Heusler TmAu2In (space group Fm-3m) | PBE | shear modulus 22 GPa | Young's modulus 61 GPa